{"compound": "SiO2(101) (α-cristobalite, 4.9 single silanols/nm²)", "system": "band of the O-H stretch of hydrogen-bonded OH bonded to Si (one mode per cell) at the reacting site after the step O-HfCl3* + MeNH2 → O-HfCl2(NHMe)* + HCl (earlier: HfCl4 binds at O-H and loses Cl as HCl), cell area 1.6 nm²", "method": "r2SCAN+rVV10", "remark": "such values missed their lab check in r2SCAN+rVV10; the product may have lower forms", "harmonic wavenumber [cm^-1]": 3091, "ω_harm (D in place of H) [cm^-1]": 2260}